DFT results

aminated m-HfO$_{2}$(001) with 3.8 bridging NH$_{2}$/nm² and 3.8 bridging OH/nm², reaction N-H* + RuO4 → N-RuO3(OH)* (with one of the surface's N pulled off it and onto the Ru in the product's settled form), 1.06 nm² cell, gas at 10 Pa
functional: transition-state theory on r2SCAN+rVV10
remark: this method missed its lab check on sticking probabilities; includes a rearrangement of the surface; the slab has a lower form
Arrhenius activation energy of the reaction from the adsorbed state (250 °C): 1.40 eV
log10 of the prefactor of the reaction from the adsorbed state in s⁻¹ (250 °C): 14.1
log10 of the rate constant of the reaction from the adsorbed state in s⁻¹ (250 °C): 0.6
log10 of the forward rate per site in s⁻¹, ignoring the reverse reaction (250 °C): -4.3

bare TiN(100) slab, reaction [C7H5O2]* + Ru(tmm)(CO)3 → [C7H5O2]Ru(tmm)(CO)2* + CO (Ru(tmm)(CO)3 = tricarbonyl(trimethylenemethane)ruthenium) at a full inhibitor layer of benzoic acid (bound by PhCOOH → C7H5O2* + ½ H2; 5.6 per nm²), less one molecule per cell,, 1.78 nm² cell, gas at 10 Pa
functional: transition-state theory on optB88-vdW//r2SCAN+rVV10
remark: not checked against measurements; from a constrained structure, not a true saddle; the final products' energy is unknown; with estimated vibrations
log10 of the net rate per site in s⁻¹, ignoring competing reactions (150 °C): -83.6
log10 of the net rate per site in s⁻¹, ignoring competing reactions (250 °C): -68.1
log10 of the net rate per site in s⁻¹, ignoring competing reactions (350 °C): -57.5